At the r2SCAN level, the (021) face of MgCaF4 (C2/c) shows a surface energy of 0.5 J/m2.
According to r2SCAN+rVV10, the (01-13) face of CdSrSbH (P3m1) has a surface energy of 0.7 J/m2.
According to r2SCAN+rVV10, the (001) face of HfCu4Te4 (I-42m) has a surface energy of 0.6 J/m2.
According to r2SCAN+U, the (121) face of Mo15Y16SbO48 (P-1) has a surface energy of 1.5 J/m2.
At the r2SCAN level, the (114) face of D022 Pd3Nb shows a surface energy of 2.2 J/m2.
At the r2SCAN level, the (20-1) face of V5C2 (C2/c) shows a surface energy of 3.0 J/m2.
According to r2SCAN+rVV10, the (101) face of ordered MgSnAs1.5P0.5 (C2) has a surface energy of 0.8 J/m2.
According to r2SCAN, the (221) face of Zn4Pt2Pr (P42/mnm) has a surface energy of 1.2 J/m2.
At the r2SCAN level, the (101) surface of Gd2GeB2O8 (Pbcn) shows a surface energy of 1.3 J/m2.
According to r2SCAN, the (120) face of Co13Fe2 (P-1) has a surface energy of 2.4 J/m2.
According to r2SCAN+rVV10, the (312) surface of K2HgGeTe4 (I-42m) has a surface energy of 0.4 J/m2.
At the r2SCAN level, the (210) surface of HfIrSi (Pnma) shows a surface energy of 2.2 J/m2.
At the r2SCAN level, the (111) face of SnHgCu2Te2S2 (C2) shows a surface energy of 0.3 J/m2.
At the r2SCAN+U+rVV10 level, the (010) face of VSnO4 (Cmmm) shows a surface energy of 1.2 J/m2.
According to r2SCAN, the (010) face of GaZrHf2N (Cmcm) has a surface energy of 2.2 J/m2.
At the r2SCAN level, the (0001) face of AlPd6 (R-3m) shows a surface energy of 1.6 J/m2.
At the r2SCAN level, the (10-3) face of Co2Tb4C3 (P2/m) shows a surface energy of 1.4 J/m2.
According to PBEsol, the (100) face of SnRhMg3 (Cmcm) has a surface energy of 1.0 J/m2.
According to r2SCAN, the (101) face of V2Ti2C3 (C2/m) has a surface energy of 2.3 J/m2.
At the RPBE level, the (31-2) face of Pd3SrP2 (C2/m) shows a surface energy of 0.7 J/m2.
According to r2SCAN+rVV10, the (100) surface of Zn3Sb2 (P42/nmc) has a surface energy of 0.6 J/m2.
According to r2SCAN, the (01-12) face of Ni3MnZrSc (R3m) has a surface energy of 2.0 J/m2.
According to r2SCAN, the (331) face of double perovskite MoMnBa2O6 (remark: may be polar) has a surface energy of 1.0 J/m2.
In experiments on InAs (F-43m), the surface energy is 0.43 J/m² (single crystal, (110) face, indentation). At the r2SCAN level, the (311) face of zinc-blende InAs shows a surface energy of 0.7 J/m2.
According to r2SCAN+rVV10, the (201) surface of Ag3InI6 (C2) (remark: perhaps lowered by a distortion) has a surface energy of 0.2 J/m2.
At the r2SCAN+rVV10 level, the (211) face of CdNa2S2 (Ibam) shows a surface energy of 0.5 J/m2.
According to r2SCAN+rVV10, the (100) face of Al16Pd7Ti6 (Fm-3m) has a surface energy of 2.0 J/m2.
At the r2SCAN level, the (311) face of Pt10Zr7 (Cmce) shows a surface energy of 2.0 J/m2.
According to r2SCAN, the (010) face of Sn3P4O14 (P21/c) (remark: perhaps lowered by a distortion) has a surface energy of 0.4 J/m2.
According to r2SCAN, the (101) surface of La2S3 (Pnma) has a surface energy of 0.7 J/m2.
According to r2SCAN, the (11-1) surface of MgRuO4 (P21/c) has a surface energy of 0.5 J/m2.
At the r2SCAN level, the (10-10) surface of Zr2HgN (P63/mmc) shows a surface energy of 1.6 J/m2.